Calculated properties

formula; system; theory; remark; result
reduced-density amorphous InGaZnO4 (ρ = 4.75 g cm⁻³); "O atom (bonded to 2 Ga and 1 Zn; 3.59 Å from the defect) at an O vacancy holding one H (charge +1; as H on metal; the missing O was bonded to 1 In, 1 Ga and 1 Zn; nearest metals Zn at 1.8 Å, Ga at 2.2 Å, In at 2.2 Å, Ga at 3.2 Å and Zn at 3.7 Å)"; DFT-r2SCAN; "such values missed their lab check; a learned potential made the glass"; "¹⁷O quadrupolar coupling constant C_Q 4.11 MHz; ηQ 0.26"
amorphous phase of In-Ga-Zn-O with 1:2:1 cation stoichiometry; "O atom (bonded to 2 In and 1 Ga; 3.04 Å from the defect) at an O vacancy holding one H (charge +1; as H on metal; the missing O was bonded to 2 In and 1 Ga; nearest metals In at 2.0 Å, In at 2.1 Å, Ga at 3.0 Å, In at 3.3 Å and Zn at 3.3 Å)"; DFT-r2SCAN; "such values missed their lab check; a learned potential made the glass"; "¹⁷O quadrupolar coupling constant C_Q 5.48 MHz; ηQ 0.51"
amorphous Ga-Zn-O with Ga:Zn = 2:1; O atom (bonded to 3 Ga at 1.85 to 1.91 Å), defect-free, quenched sample 2; HSE06 on r²SCAN geometries; "such values missed their lab check; a learned potential made the glass"; ¹⁷O quadrupolar coupling constant C_Q 6.40 MHz
amorphous phase of In-Ga-Zn-O with 4:2:3 cation stoichiometry; O atom (bonded to 1 In, 1 Ga and 1 Zn at 1.83 to 2.03 Å), defect-free, quenched sample 4; LAK on r²SCAN geometries; "such values missed their lab check; a learned potential made the glass"; ¹⁷O quadrupolar coupling constant C_Q 3.71 MHz